Computed values

1. Ni5MnAs (P4/mmm): r2SCAN + SOC magnetocrystalline anisotropy K -0.21 MJ/m³, magnetic anisotropy ΔE -0.11 meV per magnetic atom
2. GdOs2Al2B (P4/mmm): r2SCAN principal EFG component V_zz at the Os site -21.1 ×10²¹ V/m², Os quadrupolar asymmetry parameter η_Q 0.94
3. PdAs2F12 (P-1): r2SCAN+rVV10 rms displacement u_rms of Pd along [100] at T = 298 K 0.100 Å, b-axis RMS displacement of Pd at 298 K 0.098 Å, rms displacement of Pd along c at 298 K 0.104 Å, rms displacement u_rms of As along [100] at T = 298 K 0.104 Å, b-axis RMS displacement of As at 298 K 0.098 Å, rms displacement of As along c at 298 K 0.104 Å
4. Sc2CoZn (Cmcm): r2SCAN + SOC Sc orbital moment for magnetization along the c axis -0.006 μ_B, Sc orbital moment for magnetization along the b axis -0.006 μ_B